First-principles data

Formula, Functional, Remark, log10 of the rate constant of the forward reaction in s⁻¹ at 200 °C, log10 of the rate constant of the forward reaction in s⁻¹ at 300 °C, log10 of the rate constant of the forward reaction in s⁻¹ at 400 °C, "log10(k_rev/s⁻¹) at 300 °C, per site at unit coverages"
CCO(ads) → C2(ads) + O(ads) on the Ru(0001) surface, harmonic transition-state theory on rev-vdW-DF2, this method missed its lab check on barriers, -8.1, -4.7, -2.2, -5.2